Computed values

RPBE gives CaSO4 (F-43m) (remark: doubtful) a hole eff. mass (directional harmonic avg.) of 4.101 m0.
TPSS predicts that ordered Hf0.5Ti0.5O2 (I41md) (ε_biax = +2.25% in the (001) plane, all other strains zero) has a hole eff. mass (directional harmonic avg.) of 2.812 m0, a strain energy per atom of 14.23 meV/atom and an avg. in-plane stress (+ = tension) of 8.882 GPa.
DFT (PBEsol) predicts that La2ScAlO6 (P4/mmm) has a hole eff. mass (directional harmonic avg.) of 0.750 m0.
DFT (PBE) gives aluminum arsenate (AlAsO4) (I-4) (remark: doubtful) a hole eff. mass (directional harmonic avg.) of 5.840 m0.
RPBE gives LaO6Sc3 (R3) (remark: doubtful) a hole eff. mass (directional harmonic avg.) of 2.362 m0.
DFT (PBE) gives Al2LiNaO4 (C2221) a hole eff. mass (directional harmonic avg.) of 2.701 m0.
DFT (PBE) predicts that STe2Zn3 (C222) (ε_biax = +2.4% in the (001) plane, all other strains zero) has a hole eff. mass (directional harmonic avg.) of 0.212 m0, a strain energy per atom of 9.933 meV/atom and an avg. in-plane stress (+ = tension) of 2.336 GPa.
r2SCAN+rVV10 gives WMoSe2Te2 (P-6m2) (-2.4% biaxial strain in the (0001) plane) a hole eff. mass (directional harmonic avg.) of 0.596 m0.
SCAN predicts that ordered In0.5Al0.5N (Pmn21) has a hole eff. mass (directional harmonic avg.) of 0.499 m0.
DFT-LDA predicts that B4 magnesium selenide (under +3.6% shear between [0001] and [11-20]) has a hole eff. mass (directional harmonic avg.) of 0.452 m0.
DFT (r2SCAN) predicts that Ba3O9SnTi2 (Cmmm) (uniaxial strain ε = -2.4% along [100]) (remark: doubtful) has a hole eff. mass (directional harmonic avg.) of 1.178 m0.
DFT (r2SCAN) gives AlAs3GaIn (P3m1) a hole eff. mass (directional harmonic avg.) of 0.109 m0.
optB88-vdW predicts that kesterite-type Cu2MgS4Sn (uniaxial strain ε = +1.5% along [001]) has a hole eff. mass (directional harmonic avg.) of 0.286 m0.
DFT (r2SCAN) predicts that elpasolite dipotassium sodium hexafluoroaluminate ((111) biaxial strain, ε = +2%) (remark: doubtful) has a hole eff. mass (directional harmonic avg.) of 3.866 m0.
DFT-LDA gives ordered GeS0.25Se0.75 (Pm) (ε_biax = -2.4% in the (001) plane, all other strains zero) (remark: doubtful: the gap is so narrow that the bands may be inverted) a hole eff. mass (directional harmonic avg.) of 0.285 m0.
DFT (r2SCAN) predicts that indium oxide (In2O3) (P3121) ((11-20) biaxial strain, ε = +1%) (remark: doubtful) has a hole eff. mass (directional harmonic avg.) of 2.017 m0.
DFT (PBEsol) predicts that strontium titanate (SrTiO3) (P63/mmc) has a hole eff. mass (directional harmonic avg.) of 1.473 m0.
MS2 gives AlIn2N4Sc (P4mm) a hole eff. mass (directional harmonic avg.) of 0.645 m0.
r2SCAN+rVV10 predicts that Cd3SeTe2 (Imm2) ((010) biaxial strain, ε = +0.75%) has a hole eff. mass (directional harmonic avg.) of 0.213 m0, a strain energy per atom of 0.632 meV/atom and an avg. in-plane stress (+ = tension) of 0.513 GPa.
DFT (PBEsol) predicts that Ga5AlP6 (Cm) has a hole eff. mass (directional harmonic avg.) of 0.229 m0.
PBE+D3(BJ) gives Cl8SbTa (P2/m) (remark: doubtful) a hole eff. mass (directional harmonic avg.) of 1.045 m0.
LAK predicts that a sheet of Sc2SSeTe has a hole eff. mass (directional harmonic avg.) of 0.219 m0.
LAK predicts that magnesium titanate (MgTiO3) (C2/c) (remark: doubtful) has a hole eff. mass (directional harmonic avg.) of 2.977 m0.
optB86b-vdW+U predicts that ordered W0.5Mo0.5O3 (Imma) (remark: doubtful) has a hole eff. mass (directional harmonic avg.) of 1.646 m0.
DFT (PBEsol) predicts that SrCaGa2H2F8 (I4/mmm) (+2% biaxial strain in the (100) plane) has a hole eff. mass (directional harmonic avg.) of 7.468 m0 and an avg. in-plane stress (+ = tension) of 2.670 GPa.
RPBE gives ordered In0.75Al0.25N (Cm) ((001) biaxial strain, ε = -1.5%) a hole eff. mass (directional harmonic avg.) of 0.173 m0, a strain energy per atom of 4.359 meV/atom and an avg. in-plane stress (+ = tension) of -3.167 GPa.
DFT (PBE) predicts that PbSb2O6 (R-3m) (at 1.5 GPa) (remark: doubtful) has a hole eff. mass (directional harmonic avg.) of 8.677 m0.
DFT (r2SCAN) gives a sheet of ordered MoS0.5Se1.5 (isotropic in-plane strain of +1.6%) a hole eff. mass (directional harmonic avg.) of 2.471 m0, a strain energy per atom of 6.960 meV/atom and an avg. in-plane σ2D (tension > 0) of 2.296 N/m.
DFT-LDA gives BiCdFSr (P4/nmm) (at the lattice parameters of SrCdSbF) a hole eff. mass (directional harmonic avg.) of 0.344 m0.
DFT-LDA gives ordered AlP0.4As0.6 (R3m) a hole eff. mass (directional harmonic avg.) of 0.273 m0.
DFT (PBE) gives CrO6W (Pm) (remark: doubtful) a hole eff. mass (directional harmonic avg.) of 3.366 m0.
DFT (PBEsol) predicts that SnSiO4 (P21) (-1.5% uniaxial strain along [001]) (remark: doubtful) has a hole eff. mass (directional harmonic avg.) of 5.834 m0.